| Formula | Symmetry | Theory | Energy of formation [eV/atom] |
|---|---|---|---|
| HfTa4WN6 | #143 | r2SCAN | -1.23 |
| Re4FeOs3 | #187 | r2SCAN | 0.01 |
| LiSm3SiTe3S4 | #173 | r2SCAN | -1.61 |
| Mn3Bi | #63 | r2SCAN | 0.01 |
| Mg2Al3Si5 | #6 | r2SCAN | 0.07 |
| Mo5As4Se | P-6m2 | r2SCAN | -0.21 |
| Ba3NTe | #194 | r2SCAN+rVV10 | -1.17 |
| MnSi3P5 | #1 | r2SCAN | -0.21 |